N_O in amorphous In-Ga oxide (In:Ga = 1:2), O site originally coordinated by three Ga at 1.90, 1.90 and 1.97 Å and one In at 2.54 Å | DD-PBE0 (remark: a learned potential made the glass; not checked against measurements, and a related check on crystals missed; a single hole may be bound too weakly; one site in one model) | U_eff -0.85 eV
rutile SnO2 (P42/mnm), N on O's site, charge +2, spin 1/2, about C1 symmetry, nucleus: Sn with 5 O at 2.02 to 2.06 Å and 1 N at 2.25 Å, 2.25 Å from the atom with the most spin | r2SCAN on HSE06 geometries (remark: this charge is never the stable one) | atomic spin population (Voronoi partitioning) -0.005 electrons
polar orthorhombic (Pca21) Hf0.5Zr0.5O2 with Ce on 3.12% of the cation sites, stress-free, one quasi-random Zr16Hf15CeO64 cell | hybrid DFT (HSE06) (remark: not checked against measurements) | mean high-frequency relative permittivity 4.59
Rh (Fm-3m), under a constant hydrostatic tension of 2 GPa, in tension along [111], other stresses relaxed, stress and strain counted from the hydrostatic state | DFT-PBEsol (remark: past the first instability in r2SCAN) | true tensile stress σ at ε = 25% 40.2 GPa